DFT results

compound, symmetry, theory, remark, result
CoBiBa₂O₅, "Ima2, #46", r2SCAN+U, -, calculated density 6.83 g/cc; formation energy with respect to competing phases 22 meV/atom
BiPt₂Y₅, "Amm2, #38", r²SCAN, the magnetic order is undecided, net spin moment 0.0 μ_B/atom
SrCaCrTiO6, P42/n, r2SCAN+U, -, E_f -3.0 eV/atom
Y₂TiO₇, "P-1, #2", r2SCAN+rVV10, -, mean atomic volume 14 Å^3/atom
Sr2Ga2Te5, Cc, r²SCAN, -, calculated density 5.01 g/cc; formation energy with respect to competing phases 37 meV/atom; cohesive energy (E_coh) 3.40 eV/atom
Mn₂LaN₂, "P-3m1, #164", r²SCAN, -, calculated energy band gap 0.0 eV
OsTi₂O₆, "Pmn2₁, #31", r2SCAN+U, -, mean atomic volume 11 Å^3/atom
HfCuF₂, "P2/c, #13", r²SCAN, -, calculated density 8.96 g/cc; formation energy with respect to competing phases 126 meV/atom; cohesive energy (E_coh) 5.49 eV/atom; D(EF) 0.12 per eV per atom